{"formula": "Na2(NH3)3BC3N3", "sg": "Cmc2_1", "xc": "r2SCAN and r2SCAN+rVV10", "remark": "has imaginary modes", "high-frequency dielectric constant": 2.54, "refractive index": 1.59, "Δn": 0.084, "electronic zero-frequency reflectivity R(0)": 0.052, "electronic contribution to the polarizability [Å³ per formula unit]": 18.8, "wavenumber of the highest-lying longitudinal polar phonon [1/cm]": 3554}
{"formula": "Cs2 F6 K1 Y1", "sg": "Fm-3m", "xc": "r²SCAN", "remark": "has imaginary modes", "high-frequency dielectric constant": 2.14, "refractive index": 1.46, "Δn": 0.000, "electronic zero-frequency reflectivity R(0)": 0.035, "electronic contribution to the polarizability [Å³ per formula unit]": 13.8, "wavenumber of the highest-lying longitudinal polar phonon [1/cm]": 469}
{"formula": "Au1 Li3 O3", "sg": "P4_2/mnm", "xc": "HSE06", "high-frequency dielectric constant": 3.74, "refractive index": 1.93, "Δn": 0.336, "electronic zero-frequency reflectivity R(0)": 0.101, "electronic contribution to the polarizability [Å³ per formula unit]": 8.42}
{"formula": "As2 In1 O8 Y1", "sg": "I-4m2", "xc": "r²SCAN", "high-frequency dielectric constant": 3.54, "ionic dielectric constant ε_ion": 6.54, "refractive index": 1.88, "Δn": 0.127, "electronic zero-frequency reflectivity R(0)": 0.093, "electronic contribution to the polarizability [Å³ per formula unit]": 16.6}
{"formula": "Cs1 Mo2 O8 Pr1", "sg": "Pccm", "xc": "r²SCAN", "high-frequency dielectric constant": 3.37, "ionic dielectric constant ε_ion": 6.17, "refractive index": 1.84, "Δn": 0.065, "electronic zero-frequency reflectivity R(0)": 0.087, "electronic contribution to the polarizability [Å³ per formula unit]": 21.8}
{"formula": "Ba8 Sb6 Sr1", "sg": "R-3", "xc": "r2SCAN and r2SCAN+rVV10", "high-frequency dielectric constant": 8.62, "ionic dielectric constant ε_ion": 8.71, "refractive index": 2.94, "Δn": 0.080, "electronic zero-frequency reflectivity R(0)": 0.242, "electronic contribution to the polarizability [Å³ per formula unit]": 112}
{"formula": "barium dititanate (BaTi2O5)", "sg": "C2/m", "xc": "HSE06", "high-frequency dielectric constant": 4.67, "refractive index": 2.16, "Δn": 0.105, "electronic zero-frequency reflectivity R(0)": 0.135, "electronic contribution to the polarizability [Å³ per formula unit]": 13.4}
{"formula": "P1 Rh1 S4", "sg": "P-1", "xc": "r2SCAN and r2SCAN+rVV10", "high-frequency dielectric constant": 7.06, "ionic dielectric constant ε_ion": 1.45, "refractive index": 2.66, "Δn": 1.127, "electronic zero-frequency reflectivity R(0)": 0.205, "electronic contribution to the polarizability [Å³ per formula unit]": 20.6}
{"formula": "F6 K4 Pb1", "sg": "R-3c", "xc": "HSE06", "high-frequency dielectric constant": 2.13, "refractive index": 1.46, "Δn": 0.021, "electronic zero-frequency reflectivity R(0)": 0.035, "electronic contribution to the polarizability [Å³ per formula unit]": 13.9}
{"formula": "barium manganate(V) (Ba3Mn2O8)", "sg": "R-3m", "xc": "PBEsol+U", "high-frequency dielectric constant": 4.48, "refractive index": 2.12, "Δn": 0.007, "electronic zero-frequency reflectivity R(0)": 0.128, "electronic contribution to the polarizability [Å³ per formula unit]": 25.3, "wavenumber of the highest-lying longitudinal polar phonon [1/cm]": 876}
{"formula": "SrV2O6", "sg": "C222", "xc": "r²SCAN", "high-frequency dielectric constant": 3.65, "refractive index": 1.91, "Δn": 0.086, "electronic zero-frequency reflectivity R(0)": 0.098, "electronic contribution to the polarizability [Å³ per formula unit]": 14.6, "wavenumber of the highest-lying longitudinal polar phonon [1/cm]": 1043}
{"formula": "barium indate (Ba2In2O5)", "sg": "C2/c", "xc": "HSE06", "high-frequency dielectric constant": 4.03, "refractive index": 2.01, "Δn": 0.075, "electronic zero-frequency reflectivity R(0)": 0.112, "electronic contribution to the polarizability [Å³ per formula unit]": 17.9}
{"formula": "Ag2 Ga2 S1 Se3", "sg": "C2", "xc": "HSE06", "high-frequency dielectric constant": 6.63, "refractive index": 2.57, "Δn": 0.056, "electronic zero-frequency reflectivity R(0)": 0.194, "electronic contribution to the polarizability [Å³ per formula unit]": 29.8}
{"formula": "As2 Mg2 Zn1", "sg": "P3m1", "xc": "r²SCAN", "high-frequency dielectric constant": 10.8, "ionic dielectric constant ε_ion": 15.3, "refractive index": 3.29, "Δn": 0.072, "electronic zero-frequency reflectivity R(0)": 0.285, "electronic contribution to the polarizability [Å³ per formula unit]": 18.3}
{"formula": "Ba2 Li3 N4 Nb1", "sg": "C2/c", "xc": "HSE06", "high-frequency dielectric constant": 5.24, "refractive index": 2.29, "Δn": 0.044, "electronic zero-frequency reflectivity R(0)": 0.154, "electronic contribution to the polarizability [Å³ per formula unit]": 21.5}
{"formula": "CdC5ONH5Cl2", "sg": "C2/c", "xc": "r2SCAN and r2SCAN+rVV10", "high-frequency dielectric constant": 2.98, "ionic dielectric constant ε_ion": 2.90, "refractive index": 1.73, "Δn": 0.226, "electronic zero-frequency reflectivity R(0)": 0.071, "electronic contribution to the polarizability [Å³ per formula unit]": 17.8}